DFT results

formula; case; theory; remark; result
amorphous In-Ga-Zn oxide (In:Ga:Zn = 1:1:2); "O atom (neighbours Ga at 1.91 Å (which has 5 O), Zn at 2.08 Å (4 O), Zn at 2.09 Å (4 O), In at 2.21 Å (6 O); 2.25 Å from the defect) at an O vacancy (charge +2; the missing O was bonded to 1 In, 1 Ga and 2 Zn; nearest metals Zn at 1.7 Å, In at 2.3 Å, Ga at 2.5 Å, Zn at 3.1 Å and Zn at 3.3 Å)"; r2SCAN with a full core hole; "such values missed their lab check; a learned potential made the glass; includes a lasting rearrangement of the glass"; "shift of the onset of the O K-edge absorption (relative to the same atom without the defect) 0.04 eV; shift of the centroid of the O K-edge absorption (relative to the same atom without the defect) -0.15 eV"
gas-phase reaction Co(CO)3(NO) → Co(CO)3 + NO; -; ωB97M-V//PBE0-D3(BJ); "not checked against measurements; the functionals disagree widely; spin-contaminated"; "bond dissociation enthalpy at 298 K 151.4 kJ/mol; Gibbs energy of reaction at 298 K and 1 bar 100 kJ/mol; Gibbs energy of reaction at 500 K and 1 bar 65 kJ/mol; Gibbs energy of reaction at 700 K and 1 bar 29 kJ/mol"
gaseous ReOCl3; name: trichlorooxorhenium; ωB97X-D3(BJ); -; "Hirshfeld charge on the Re atom 0.58 e; Hirshfeld charge on the O atom -0.23 e; Hirshfeld charge on each Cl atom -0.12 e; Hirshfeld spin population on the Re atom 1.42; Hirshfeld spin population on the O atom 0.07; Hirshfeld spin population on each Cl atom 0.17"
Br adatom on free-standing monolayer h-BN; -; r2SCAN+rVV10; -; most stable charge with Fermi level in mid gap -1 e
substrate-free HfO2 film 8 cation layers thick, cut parallel to the (112) plane of the tetragonal P42/nmc crystal; indexed with a = 3.6 Å, b = 3.6 Å, c = 5.2 Å, 1 × (O → 2 F) per 36 Å² surface cell on each side; r2SCAN+rVV10; not checked against measurements; energy of the crystal that it was cut from relative to the bulk monoclinic (P21/c) phase 127.8 meV per cation
aqueous cleavage of the B-N bond of B(NH2)(OH)-NHB(NH2)2 (a cluster model of boron nitride) by acid hydrolysis with H3O⁺; with 3 extra explicit water molecules and 1 M etchant, via an associative route other than the lowest route identified; PBE0-D3(BJ)/SMD//B3LYP-D4; this method missed its lab check; Gibbs energy barrier at 25 °C (largest rise from the reactants or any minimum reached first) 41.5 kJ/mol
amorphous multicomponent oxide with In, Ga and Zn cations in a mole ratio of 1:4:1; "Ga atom (neighbours O at 1.81, 1.86 and 1.87 Å; H at 1.62 Å; nearest metal Ga at 2.95 Å; 1.62 Å from the defect) at an O vacancy holding two H (charge +1; as two H on metals; the missing O was bonded to 3 Ga and 1 Zn; nearest metals Ga at 1.8 Å, Ga at 2.0 Å, Ga at 2.4 Å, Zn at 2.5 Å and Ga at 3.5 Å)"; DFT-r2SCAN; "a learned potential made the glass; the structure isn't a minimum in HSE06; this method's Ga and In couplings were 30 to 70% too small in two measured radicals; the isotropic part lacks core polarization; this form is never the stable one in HSE06"; "isotropic ⁶⁹Ga hyperfine coupling 24.1 MHz; principal ⁶⁹Ga hyperfine value (smallest in size) 21.7 MHz; principal ⁶⁹Ga hyperfine value (middle in size) 22.4 MHz; principal ⁶⁹Ga hyperfine value (largest in size) 28.2 MHz"
Si5H12 adsorbed on bare Cu(111); coverage 1.14 per nm², reacted: split into Si5H11 (on Cu) and H (on Cu), 1 Si-H bond opened; rev-vdW-DF2; "the same calculation in r2SCAN+rVV10 missed its lab check; other products may be lower"; reactive adsorption energy from the gas (negative if exothermic) -2.22 eV
pristine Mo(110); "reaction [C4H9O3P]H* + MoCl5 → [C4H9O3P]MoCl4* + HCl at a full inhibitor layer of butylphosphonic acid (bound by BuPO3H2 → PC4H10O3* + ½ H2; 5.9 per nm²), less one molecule per cell,, supercell area 1.54 nm², p_gas = 10 Pa"; transition-state theory on rev-vdW-DF2//r2SCAN+rVV10; "not checked against measurements; each molecule is taken to wait as the bound ion; from a constrained structure, not a true saddle; the adsorbed precursor is ionized, so this holds only at about one per cell; the reference layer relaxed to a lower form; with estimated vibrations"; "log10 of the net rate per site in s⁻¹, ignoring competing reactions (250 °C) -15.2; log10 of the net rate per site in s⁻¹, ignoring competing reactions (400 °C) -9.5; log10 of the net rate per site in s⁻¹, ignoring competing reactions (550 °C) -7.7"
dissociative electron attachment to gas-phase MoBr(CO) yielding Mo(CO)⁻ + Br; -; B2GP-PLYP-D3(BJ)//ωB97X-D3(BJ); "not checked against measurements; a ground state's spin is unsure"; thermochemical threshold energy at 0 K 3.55 eV
F in place of one N atom 2.1 Å below the TiN(100) surface; -; RPBE on rescaled rev-vdW-DF2 geometries; "the same calculation in rev-vdW-DF2 missed its lab check on pure metals; magnetic, but relaxed without spin"; "substitution energy (F taken from gaseous HF minus ½ H2, N returned to gaseous NH3 minus 3/2 H2) 2.19 eV; segregation energy (from the like site 4.3 Å deep, negative if this site is favored) 0.76 eV"
gaseous Ru(OMe); name: methoxoruthenium; r2SCAN-D4//ωB97X-D3(BJ); "not checked against measurements; a ground state's spin is unsure"; "adiabatic electron affinity 0.99 eV; anion vertical detachment energy 1.16 eV"